We ran PET-OMat-S+D3(BJ) (machine-learned potential) on ordered Al₀.₇₅In₀.₂₅P₀.₅As₀.₅ in Pm, No. 6 and found that its In₂PAs–Al₂PAs mixing energy (R3m endmembers as reference) is 22.79 meV per atom.